{"formula": "rutile (TiO2)", "xc": "LDA", "energy relative to the Pbca phase [meV per atom]": 9.76}
{"formula": "PdS2", "sg": "P63/mmc", "xc": "PBE+D3(BJ)", "energy relative to the Pbca phase [meV per atom]": 383.6}
{"formula": "Rh2O3(II)-type In2O3", "xc": "PBE", "energy relative to the Pbca phase [meV per atom]": 8.00}
{"formula": "CdSb", "sg": "#47", "xc": "PET-OMat-S (machine-learned potential)", "remark": "doubtful: it relaxed to a cell whose proportions differ from the given one's by over 8%", "energy relative to the Pbca phase [meV per atom]": 142.2}